Simulation summary

With r2SCAN, we obtain for TaNbN2(110) (Cmc21, no. 36) (4.1 Å thick film) a specific surface energy of 2.94 J/m².
Calculations on the (100) facet of NbAs2 (niobium diarsenide) (C2/m, no. 12) (8.1 Å thick film) with PET-MAD-S 1.6 (machine-learned potential) yield a specific surface energy of 1.46 J/m².
With PET-OMAD-S (machine-learned potential), we obtain for KSbS2(001) (C2/c, no. 15) (8.8 Å thick film) a specific surface energy of 0.19 J/m².
Calculations on Zr2Ti2CrN5(010) (Immm, no. 71) (4.4 Å thick film) with SevenNet-0 (machine-learned potential) yield a specific surface energy of 1.18 J/m².
With SCAN, we obtain for wurtzite cadmium telluride(11-20) (P63mc, no. 186) (6.9 Å thick film) (remark: doubtful: it includes the strain energy of another functional's geometry) a specific surface energy of 0.25 J/m².
Calculations on the (010) facet of Ta2O5 (tantalum pentoxide) (Cmmm, no. 65) (13.0 Å thick film) with PW91 (remark: doubtful: it includes the strain energy of another functional's geometry) yield a specific surface energy of 0.54 J/m².
Calculations on the (110) surface of CoPdNi (I4mm) (5.5 Å film) with MACE-MPA-0 (machine-learned potential) yield a specific surface energy of 1.83 J/m².
Calculations on the (10-10) surface of CrMoN2 (P63/mmc) (9.6 Å film) with PBE (remark: doubtful) yield a specific surface energy of 1.97 J/m².
Calculations on GeSiO4(100) (P21, no. 4) (4.3 Å thick film) with r2SCAN yield a specific surface energy of 0.57 J/m².
Calculations on orthorhombic platinum silicide(100) (Pnma, no. 62) (16.8 Å thick film) with LDA (remark: doubtful: it includes the strain energy of another functional's geometry) yield a specific surface energy of 1.85 J/m².
With LDA, we obtain for ZrTiSi2(100) (Pmn21, no. 31) (3.7 Å thick film) (remark: doubtful: it includes the strain energy of another functional's geometry) a specific surface energy of 2.24 J/m².
Calculations on the (110) surface of AlN (Fm-3m) (21.5 Å film) with PET-MAD-S 1.6 (machine-learned potential) yield a specific surface energy of 3.41 J/m².
With PBE, we obtain for RhCuAl2(110) (P4/mmm, no. 123) (6.3 Å thick film) (remark: doubtful: it includes the strain energy of another functional's geometry) a specific surface energy of 1.32 J/m².
With MACE-MPA-0 (machine-learned potential), we obtain for RhCo(100) (C2/m, no. 12) (8.3 Å thick film) a specific surface energy of 1.98 J/m².
With EAM (force field), we obtain for the (010) surface of W3Re (Immm) (8.9 Å film) a specific surface energy of 2.29 J/m².
With r2SCAN, we obtain for SrPb(010) (Cmcm, no. 63) (12.4 Å thick film) (remark: doubtful: it includes the strain energy of another functional's geometry) a specific surface energy of 0.36 J/m².